First-principles data

clean Ni(111), ordered monolayer of the carboxylic acid C9H18O2 (R-COOH → RCOO* + ½ H2, R = octyl), packing density 4.81 molecules/nm², 1 per supercell
functional: BEEF-vdW on rev-vdW-DF2 geometries
remark: this kind of calculation missed its lab check; such changes were mostly too negative
work function change upon coating: -1.34 eV

β-silicon nitride, bismuth-for-silicon substitution (Bi_Si), charge 0, spin 1/2, about Cs symmetry, nucleus: N with 2 Si at 1.68 to 1.69 Å and 1 Bi at 2.09 Å, 3.48 Å from the atom with the most spin
functional: r²SCAN on HSE06 geometries
remark: this charge is never the stable one; in a test radical the isotropic part was over 25% off the all-electron value
¹⁴N isotropic hyperfine coupling constant: 40.4 MHz
¹⁴N anisotropic hyperfine constant b (A∥ = a + 2b): 8.17 MHz

gallium arsenide (GaAs) (space group No. 216), substitutional Ge on the As site at the As-core 30° Shockley partial, Burgers vector 1/6⟨112⟩, line along ⟨110⟩, glide plane (111), core structure: glide set, with its core atoms paired along the line, one defect per 16.0 Å of line
functional: HSE06 on r²SCAN geometries
remark: the same calculation in r2SCAN missed its lab check in Si; includes the potential of a charged line, which depends on the cell
binding energy to the dislocation in charge state -1 (positive = attractive): 0.64 eV

hcp cobalt (space group No. 194), indium-vacancy complex (V_Co–In_Co), in the lowest-lying minimum on its diffusion path
functional: RPBE
m_loc (solute): -0.1 Bohr magnetons
defect-induced change in total magnetic moment: -3.9 Bohr magnetons

a-InZnO (In:Zn = 1:1), O atom (bonded to 2 In and 2 Zn; 3.61 Å from the defect) at an O vacancy with one H 2.0 Å away (charge -1; as H on metal; the missing O was bonded to 1 In and 3 Zn; the metals nearest to the vacant site are In at 1.6 Å, Zn at 1.9 Å, Zn at 2.1 Å, Zn at 2.6 Å and Zn at 3.3 Å)
functional: LAK on r²SCAN geometries
remark: such values missed their lab check; a learned potential made the glass; it may ionize in a larger cell; metals trap two of the electrons, and in HSE06 such forms are almost never as stable as charge +1
¹⁷O quadrupole coupling C_Q (eQV_zz/h): 3.43 MHz

diamond cubic Si (space group Fd-3m), Au on Si's site next to Bi on Si's site, charge -1, spin 1/2, about C1 symmetry, nucleus: Si with 4 Si at 2.32 to 2.36 Å, 6.08 Å from the atom with the most spin
functional: HSE06
remark: the isotropic part lacks core polarization
isotropic HFCC of ²⁹Si: -20.0 MHz
²⁹Si dipolar hyperfine coupling T (A∥ = a_iso + 2T): -2.83 MHz

baddeleyite (zirconia), silver-for-zirconium substitution (Ag_Zr), charge -2, spin 1/2, about C1 symmetry, nucleus: O with 2 Zr at 1.97 to 2.09 Å and 1 Ag at 2.08 Å, 2.08 Å from the atom with the most spin
functional: HSE06
p contribution to the site's PAW-sphere spin magnetisation: 0.091 electrons

a-GaZnO (Ga:Zn = 5:1), O atom (neighbours Ga at 1.82 Å (which has 4 O), Zn at 1.90 Å (4 O), Zn at 1.92 Å (4 O); 2.69 Å from the defect) at an O vacancy holding two H (charge +1; as two H on metals; the missing O was bonded to 2 Ga and 1 Zn; nearest metals Ga at 1.8 Å, Ga at 2.2 Å, Zn at 2.3 Å, Ga at 2.9 Å and Ga at 3.2 Å)
functional: LAK on r²SCAN geometries
remark: a learned potential made the glass; the structure isn't a minimum in HSE06; this form is never the stable one in HSE06
isotropic component of the ¹⁷O hyperfine tensor: -22.6 MHz
smallest-magnitude ¹⁷O A-tensor principal component: -11.9 MHz
¹⁷O hyperfine tensor eigenvalue of second-largest magnitude: -12.0 MHz
largest-magnitude principal value of the ¹⁷O hyperfine tensor: -44.1 MHz

ethylcyclopentadienyl elimination step Al(CH3CH(CH2)CH3)(EtCp)* ⟶ Al(CH3CH(CH2)CH3)* + EtCp* on an IrAl(110) slab with mixed Al/Ir termination
functional: harmonic transition-state theory on RPBE//rev-vdW-DF2
remark: an adsorbate's ring lies on the surface, and has nearly left its metal
base-10 logarithm of the forward reaction rate constant in s⁻¹ at 200 °C: 12.0
base-10 logarithm of the forward reaction rate constant in s⁻¹ at 300 °C: 12.3
base-10 logarithm of the forward reaction rate constant in s⁻¹ at 400 °C: 12.5

4H-silicon carbide (space group No. 186), complex of the carbon self-interstitial and an aluminum-for-silicon substitution (C_i–Al_Si), polytype 4H, total charge Q = +3, local symmetry Cs
functional: RPBE at r²SCAN's lattice
remark: further local modes may be missing
interatomic distance d_C–C from the defect C, averaged over 2 adjacent C atoms: 1.348 Å
average distance between the defect Al atom and 2 neighboring C atoms: 1.870 Å

amorphous 2:1:3 indium-gallium-zinc oxide, O atom (bonded to 1 In, 1 Ga and 1 Zn; 2.87 Å from the defect) at an O vacancy holding one H (charge +1; as H on metal; the missing O was bonded to 1 Ga and 2 Zn; nearest metals Ga at 1.8 Å, Zn at 1.9 Å, Zn at 2.1 Å, Zn at 2.9 Å and Ga at 3.3 Å)
functional: r2SCAN
remark: such values missed their lab check; a learned potential made the glass
¹⁷O quadrupole coupling C_Q (eQV_zz/h): 4.07 MHz
quadrupolar asymmetry: 0.30

H interstitial close to the Ge(001)/HfO2 interface, 0.1 Å into the Ge from interface 2, the lower (001) face of Ge against HfO2, bonded to 1 O at charge +1, bonded to 1 O at charge -1, Fermi level at the VBM of Ge, against H2 molecules
functional: r2SCAN
remark: one site in one model; includes a wider rearrangement of the stack; its depth differs with its charge; not checked against measurements
E_f (q = +1): -1.79 eV

F-covered GaN(0001) having three F atoms for each four uppermost Ga, reaction Ga* + F* + HNMe2(g) → Ga(NMe2)* + HF(g) at a top Ga atom (originally bonded to 3 N and 3 F), A = 1.40 nm² per surface cell
functional: r²SCAN+rVV10
remark: not checked against measurements; the polar slab has an unscreened field
energy change on ligand uptake: -0.07 eV

sapphire (alumina), ruthenium-for-aluminum substitution (Ru_Al), charge 0, spin 1/2, about C3 symmetry, nucleus: Al with 6 O at 1.84 to 2.02 Å, 2.67 Å from the atom with the most spin
functional: DD-PBE0 on HSE06 geometries
²⁷Al nuclear quadrupole coupling constant (NQCC): 4.15 MHz
spin density integrated over the atom's Voronoi cell: 0.001 electrons

Zn2SnO4 (P4122) with 6.25% Ce substitution for Zn (1.5×10²¹ cm⁻³), neutral impurity under periodic boundary conditions, site surrounded by 4 O, site-symmetry group 2, cell held at the undoped r2SCAN lattice, without spin-orbit coupling
functional: TASK on r²SCAN geometries
remark: the same calculation in HSE06 missed its lab check
rigid-band optical mass m*_opt along c of the undoped crystal at matched electron density: 0.482 mₑ
Drude effective mass transverse to the c axis of the dopant-free host with the same number of electrons in rigid bands: 0.489 mₑ

zinc orthostannate (Zn2SnO4) (space group No. 91), interstitial arsenic (As_i)
functional: r2SCAN
As–O nearest-neighbour bond length for charge +3: 1.75 Å
As–O nearest-neighbour bond length for charge +1: 1.84 Å

reaction TaCp(NH)(CO)* → TaCp(NH)* + CO* on N-terminated ε-TaN(10-11)
functional: RPBE//rev-vdW-DF2
forward activation barrier from the adsorbed reactant: 1.06 eV

O vacancy near the interface of nitrided SiO2 on 4H-SiC(11-20), 4.6 Å from interface 1 in a-SiO2, coordinated by 2 Si
functional: HSE06
remark: one site in one model; one charge is only metastable; this method missed its lab check
ε(+2/0) − E_VBM, 4H-SiC: -0.01 eV
depth of the +2/0 charge transition level below the conduction band edge of 4H-SiC: 3.15 eV
(+2/0) charge transition level above the VBM of amorphous SiO2: 2.55 eV
(+2/0) charge transition level below the CBM of amorphous SiO2: 4.93 eV
ε(+1/0) − E_VBM, 4H-SiC: -1.23 eV
depth of the +1/0 charge transition level below the conduction band edge of 4H-SiC: 4.36 eV

amorphous 3:1:2 indium-gallium-zinc oxide, O atom (of those within 4 Å) whose 1s level changes most at an O vacancy (charge 0)
functional: LAK with a full core hole on r²SCAN geometries
remark: such values missed their lab check; a learned potential made the glass; some sites may ionize in a larger cell; some sites include a lasting rearrangement of the glass
mean O K-edge absorption onset over 24 sites (cross-section threshold 0.25 Mb, 1 eV broadening, calibrated to the measured ZnO peak): 531.53 eV
minimum O K-edge absorption onset over 24 sites (cross-section threshold 0.25 Mb, 1 eV broadening, calibrated to the measured ZnO peak): 530.61 eV
maximum O K-edge absorption onset over 24 sites (cross-section threshold 0.25 Mb, 1 eV broadening, calibrated to the measured ZnO peak): 532.52 eV
1σ width of the distribution of O K-edge absorption onset energies over 24 sites: 0.50 eV
site-averaged oxygen K-edge X-ray absorption onset for the 5 atoms bound to 3 indium and 1 zinc (taken at 0.25 Mb after 1 eV broadening and calibration to the experimental peak of ZnO): 531.14 eV
⟨E_onset⟩ of the O K edge (mean of 5 sites coordinated to 1 In + 1 Ga + 2 Zn, σ_abs = 0.25 Mb, broadening 1 eV, aligned to exp. ZnO peak): 531.69 eV

clean Mo(110), C atom (in CH3; bonded to 3 H, and to 3 Mo of the surface) of reacted SiMe3F (split into C2H6FSi (on Mo) and CH3 (on Mo)), coverage = 0.89/nm2
functional: PBEsol ΔSCF on r²SCAN+rVV10 geometries
remark: its lab check passed, but had no case like this; other products may be lower
C 1s core-level binding energy (CLBE, Fermi-level reference, aligned to one measured peak): 284.29 eV

C_O near the a-Al2O3/a-InGaZnO4 interface, distance from interface 2 into the amorphous InGaZnO4: 3.5 Å
functional: r2SCAN
remark: one site in one model; one charge is only metastable; the glass itself may hold the carrier; a nearby site is lower; a lower state of another sort isn't counted; includes a wider rearrangement of the stack; an unsure charge correction; the same calculation in HSE06 missed its lab check
(+6/+4) charge transition level above the VBM of amorphous InGaZnO4: 1.65 eV

o-ZrO2 (Pca2₁, polar) with 3.12% of O sites vacant and uncompensated, biaxially strained (0%) (111) film, Zr32O62 cell, single-domain reversal with the polar and non-polar spacer layers swapping roles
functional: r²SCAN+rVV10
remark: not checked against measurements
ferroelectric switching barrier: 44.2 meV per formula unit
energy difference between the reversed and initial states at fixed dopant positions: 14.1 meV per formula unit
half the switched polarization along c: 55.1 μC/cm2
out-of-plane spontaneous polarization: 32.2 μC/cm2

amorphous In-Ga-Zn oxide (In:Ga:Zn = 10:1:1), O atom (bonded to 2 In and 1 Zn; 3.30 Å from the defect) at an O vacancy holding one H (charge -1; as H on metal; the missing O was bonded to 3 In and 1 Zn; nearest metals In at 2.1 Å, In at 2.1 Å, Zn at 2.2 Å, In at 2.6 Å and Zn at 3.7 Å)
functional: r2SCAN
remark: such values missed their lab check; a learned potential made the glass; it may ionize in a larger cell; metals trap two of the electrons, and in HSE06 such forms are almost never as stable as charge +1
¹⁷O quadrupole coupling C_Q (eQV_zz/h): -5.21 MHz
quadrupolar asymmetry: 0.73

a-GaZnO (Ga:Zn = 2:1), O atom (bonded to 3 Ga; 3.81 Å from the defect) at an O vacancy holding two H (charge +2; as one H on metal and a hydroxyl; the missing O was bonded to 2 Ga and 1 Zn; nearest metals Ga at 1.7 Å, Zn at 2.0 Å, Ga at 2.5 Å, Zn at 2.9 Å and Ga at 3.1 Å)
functional: r2SCAN
remark: such values missed their lab check; a learned potential made the glass; includes a lasting rearrangement of the glass
¹⁷O quadrupole coupling C_Q (eQV_zz/h): 6.30 MHz
quadrupolar asymmetry: 0.15